the study of doping limits (r²SCAN+rVV10, against HSE06's band edges) predicts that rhombohedral AuInO2 [R-3m] has an upper limit of the Fermi level under n-type doping, measured down from the CBM of -0.21 eV.
the study of doping limits (r²SCAN, against HSE06's band edges) predicts that orthorhombic RhGeTe [Pbca] has an upper limit of the Fermi level under n-type doping, measured down from the CBM of -0.70 eV, an EF − EV at the p-type doping limit of -0.13 eV and a min(n-type doping limit below CBM, p-type doping limit above VBM) of -0.70 eV.
the study of doping limits (r²SCAN+rVV10, against HSE06's band edges) predicts that SnGe8 [P-3] has an upper limit of the Fermi level under n-type doping, measured down from the CBM of -0.78 eV.
the study of doping limits (r²SCAN, against HSE06's band edges) gives monoclinic Na2ZrSe3 [C2/m] an upper limit of the Fermi level under n-type doping, measured down from the CBM of -0.30 eV.
the study of doping limits (r²SCAN+rVV10, against HSE06's band edges) predicts that AgAl3As2Te2 [P-4m2] has an upper limit of the Fermi level under n-type doping, measured down from the CBM of 1.03 eV and an EF − EV at the p-type doping limit of -0.26 eV.
the study of doping limits (r²SCAN+rVV10, against HSE06's band edges) gives tetragonal MgZnSn2As4 [I-4] an upper limit of the Fermi level under n-type doping, measured down from the CBM of -0.30 eV and an EF − EV at the p-type doping limit of 0.27 eV.
the study of doping limits (r²SCAN+rVV10, against HSE06's band edges) predicts that tetragonal B2AsP [P-4m2] has an upper limit of the Fermi level under n-type doping, measured down from the CBM of -0.47 eV and an EF − EV at the p-type doping limit of -1.01 eV.
the study of doping limits (r²SCAN, against HSE06's band edges) predicts that trigonal Li15Mg3N7 [P3m1] has an upper limit of the Fermi level under n-type doping, measured down from the CBM of 1.63 eV, an EF − EV at the p-type doping limit of 0.21 eV and a min(n-type doping limit below CBM, p-type doping limit above VBM) of 0.21 eV.